First-principles data

When the aqueous-phase ligand exchange [Cu(H<sub>2</sub>O)<sub>6</sub>]²⁺ + H<sub>2</sub>P<sub>2</sub>O<sub>7</sub>²⁻ → [Cu(H<sub>2</sub>P<sub>2</sub>O<sub>7</sub>)(H<sub>2</sub>O)<sub>5</sub>] + H<sub>2</sub>O (ligand, in any protonation state: pyrophosphate) is calculated with LC-ωPBE-D3(BJ)/SMD//B3LYP-D4 with no outer waters (remark: the same calculation in ωB97M-V/SMD missed its lab check; the method's mean absolute error on like measurements is 8.8 log units), the base-10 logarithm of the binding constant K at 25 °C is 12.9. We ran LC-ωPBE-D3(BJ)/SMD//B3LYP-D4 with no outer waters on the aqueous equilibrium [Cu(NH3)3]⁺ + NH3 ⇌ [Cu(NH3)4]⁺ (remark: the same calculation in ωB97M-V/SMD missed its lab check; the method's mean absolute error on like measurements is 8.8 log units) and found that its base-10 logarithm of the binding constant K at 25 °C is -1.4. We ran ωB97M-V/SMD//B3LYP-D4 with no outer waters on the aqueous-phase conversion of [Al(H<sub>2</sub>O)<sub>6</sub>]³⁺ to [Al(H<sub>2</sub>P<sub>2</sub>O<sub>7</sub>)(H<sub>2</sub>O)<sub>5</sub>]⁺ by uptake of H<sub>2</sub>P<sub>2</sub>O<sub>7</sub>²⁻ and loss of H<sub>2</sub>O (ligand, in any protonation state: pyrophosphate) (remark: this method missed its lab check; the method's mean absolute error on like measurements is 8.1 log units) and found that its base-10 logarithm of the binding constant K at 25 °C is 17.8 and its standard reaction free energy ΔG° at 25 °C is -101.7 kJ mol⁻¹. When [Ru(NH<sub>3</sub>)<sub>3</sub>(H<sub>2</sub>O)<sub>3</sub>]³⁺ + NH<sub>3</sub> ⇌ [Ru(NH<sub>3</sub>)<sub>4</sub>(H<sub>2</sub>O)<sub>2</sub>]³⁺ + H<sub>2</sub>O in water is calculated with ωB97M-V/SMD//B3LYP-D4 with 12 explicit outer waters (remark: this method missed its lab check; the method's mean absolute error on like measurements is 1.8 log units), the base-10 logarithm of the binding constant K at 25 °C is 7.3 and the standard reaction free energy ΔG° at 25 °C is -41.8 kJ mol⁻¹.